{"compound": "WSeS", "space_group": "P-6m2", "system": "Cl substituting for Se (Cl_Se) (site 1 of 2), x_Cl = 25%", "method": "PBEsol", "remark": "doubtful", "total spin magnetic moment of the cell [μB]": 0.011, "maximum local spin moment [μB]": 0.009}
{"compound": "MoSSe", "space_group": "Cm", "system": "Bi substituting for Mo (next to 2 S and 4 Se), 1 in 8", "method": "PBE+D3(BJ)", "remark": "doubtful", "total spin magnetic moment of the cell [μB]": 0.252, "maximum local spin moment [μB]": 0.048}
{"compound": "zinc-blende GaAs", "space_group": "F-43m", "system": "neutral Ga-site vacancy (V_Ga), 32-atom host supercell", "method": "PBEsol", "remark": "doubtful: the moment doesn't fit the electron count, so bands are partly filled on this k-mesh", "total spin magnetic moment of the cell [μB]": 1.629, "maximum local spin moment [μB]": 0.084}
{"compound": "H2MnO2", "space_group": "C2/m", "system": "neutral H interstitial (H_i), 30-atom host supercell", "method": "rSCAN", "remark": "doubtful", "total spin magnetic moment of the cell [μB]": 0.044, "maximum local spin moment [μB]": 4.552}
{"compound": "LiNbO3-type MgSiO3", "system": "neutral Mg-site vacancy (V_Mg), 40-atom host supercell", "method": "PBEsol+D3(BJ)", "total spin magnetic moment of the cell [μB]": 2, "maximum local spin moment [μB]": 0.258}
{"compound": "Cr2O3", "space_group": "R-3c", "system": "neutral Cr-site vacancy (V_Cr), 40-atom host supercell", "method": "r2SCAN", "total spin magnetic moment of the cell [μB]": 0.000, "maximum local spin moment [μB]": 2.328}
{"compound": "Fe2VTi", "space_group": "P4/mmm", "system": "Sc substituting for Ti (Sc_Ti), +1% equibiaxial strain parallel to (001), Sc doping level 25%", "method": "PBE", "total spin magnetic moment of the cell [μB]": 2.087, "maximum local spin moment [μB]": 0.465}
{"compound": "CsBrF4", "space_group": "C2/m", "system": "S substituting for Br (S_Br) (site 2 of 2), 1/4 substitution", "method": "revPBE", "total spin magnetic moment of the cell [μB]": 1, "maximum local spin moment [μB]": 0.605}
{"compound": "SnC", "space_group": "P63mc", "system": "neutral C interstitial, 36-atom cell", "method": "rVV10", "remark": "doubtful: the moment doesn't fit the electron count, so bands are partly filled on this k-mesh", "total spin magnetic moment of the cell [μB]": 1.885, "maximum local spin moment [μB]": 0.302}
{"compound": "ordered CdS0.75Se0.25", "space_group": "P3m1", "system": "Cu substituting for Cd (Cu_Cd) (site 4 of 4), 1/16 substitution", "method": "PBEsol", "remark": "doubtful", "total spin magnetic moment of the cell [μB]": 0.366, "maximum local spin moment [μB]": 0.113}
{"compound": "HfS3", "space_group": "P21/m", "system": "Sc substituting for Hf (Sc_Hf), +1.5% biaxial strain in the (001) plane, 1/8 doping", "method": "LDA", "remark": "doubtful", "total spin magnetic moment of the cell [μB]": 0.001, "maximum local spin moment [μB]": 0.000}
{"compound": "TiHfO4", "space_group": "F-43m", "system": "Er substituting for Hf, 1 in 4", "method": "r2SCAN+D3(BJ)-ATM", "remark": "doubtful", "total spin magnetic moment of the cell [μB]": 2.292, "maximum local spin moment [μB]": 3.042}
{"compound": "chalcopyrite MgSiN2", "system": "Al substituting for Si (Al_Si), x_Al = 12.5%", "method": "PBEsol", "remark": "doubtful: the moment doesn't fit the electron count, so bands are partly filled on this k-mesh", "total spin magnetic moment of the cell [μB]": 0.704, "maximum local spin moment [μB]": 0.056}
{"compound": "CdI2-type MgCl2", "system": "neutral Mg-site vacancy (V_Mg), 27-atom host supercell", "method": "rev-vdW-DF2", "total spin magnetic moment of the cell [μB]": 1.93, "maximum local spin moment [μB]": 0.224}
{"compound": "TiBaTe2H2", "space_group": "Pmm2", "system": "neutral H-site vacancy (V_H) (2-fold site), 24-atom supercell, +0.75% in-plane biaxial strain, (100)-oriented in the ordered crystal's frame", "method": "LDA", "total spin magnetic moment of the cell [μB]": 0.997, "maximum local spin moment [μB]": 0.354}
{"compound": "Ge5SiN8", "space_group": "I-4", "system": "O substituting for N (next to 2 Ge and 1 Si), 6.25% O", "method": "PBE+D3", "total spin magnetic moment of the cell [μB]": 1, "maximum local spin moment [μB]": 0.713}